crystal  space group  functional  result
triclinic TlAg2AuBr8  P-1, no. 2  r2SCAN+rVV10  modulus of the gold nuclear quadrupole coupling e²Qq/h 69.4 MHz; highest nuclear quadrupole resonance frequency of gold 35.6 MHz
InIr2O6  P21/m  r2SCAN  modulus of the iridium nuclear quadrupole coupling e²Qq/h 502 MHz; highest nuclear quadrupole resonance frequency of iridium 259 MHz
tetragonal Ca2Cu4AuGe3  P-4m2, no. 115  r2SCAN  modulus of the gold nuclear quadrupole coupling e²Qq/h 201 MHz; highest nuclear quadrupole resonance frequency of gold 101 MHz
Cs3CaHg2Cl9  P-3m1  r2SCAN+rVV10  modulus of the mercury nuclear quadrupole coupling e²Qq/h 0.696 MHz; highest nuclear quadrupole resonance frequency of mercury 0.348 MHz
La8CoNi2  C2/m  r2SCAN  modulus of the nickel nuclear quadrupole coupling e²Qq/h 22.0 MHz; highest nuclear quadrupole resonance frequency of nickel 11.5 MHz
hexagonal TiAuIn  P63/mmc, no. 194  r2SCAN  modulus of the gold nuclear quadrupole coupling e²Qq/h 146 MHz; highest nuclear quadrupole resonance frequency of gold 73.2 MHz
orthorhombic Ti3NiIr2In2Ga  Amm2, no. 38  r2SCAN  modulus of the iridium nuclear quadrupole coupling e²Qq/h 438 MHz; highest nuclear quadrupole resonance frequency of iridium 224 MHz
NiIrSn2  P-3m1  r2SCAN  modulus of the iridium nuclear quadrupole coupling e²Qq/h 565 MHz; highest nuclear quadrupole resonance frequency of iridium 282 MHz
tetragonal SrHfPt  P4/nmm, no. 129  r2SCAN  modulus of the hafnium nuclear quadrupole coupling e²Qq/h 1425 MHz; highest nuclear quadrupole resonance frequency of hafnium 305 MHz; zz component of the Pt electric-field-gradient tensor in its principal axis system -17.7 ×10²¹ V/m²; EFG asymmetry (Pt) 0.00
tetragonal Y2RhAu  P4/mmm, no. 123  r2SCAN  modulus of the gold nuclear quadrupole coupling e²Qq/h 8.18 MHz; highest nuclear quadrupole resonance frequency of gold 4.09 MHz
monoclinic Ba4GaBi  C2/c, no. 15  r2SCAN  modulus of the bismuth nuclear quadrupole coupling e²Qq/h 177 MHz; highest nuclear quadrupole resonance frequency of bismuth 29.3 MHz
hexagonal BaIr  P63/mmc, no. 194  r2SCAN  modulus of the iridium nuclear quadrupole coupling e²Qq/h 258 MHz; highest nuclear quadrupole resonance frequency of iridium 129 MHz
orthorhombic NaHgCl3  Pnma, no. 62  r2SCAN+rVV10  modulus of the mercury nuclear quadrupole coupling e²Qq/h 389 MHz; highest nuclear quadrupole resonance frequency of mercury 194 MHz
tetragonal Cs2RbIrO4  I-4m2, no. 119  r2SCAN  modulus of the iridium nuclear quadrupole coupling e²Qq/h 528 MHz; highest nuclear quadrupole resonance frequency of iridium 264 MHz; EFG asymmetry (O) 0.24
tetragonal La2Rh3IrGa4  P-4m2, no. 115  r2SCAN  modulus of the iridium nuclear quadrupole coupling e²Qq/h 180 MHz; highest nuclear quadrupole resonance frequency of iridium 90.0 MHz
Ca2Ir3O9  Im-3  r2SCAN  modulus of the iridium nuclear quadrupole coupling e²Qq/h 271 MHz; highest nuclear quadrupole resonance frequency of iridium 138 MHz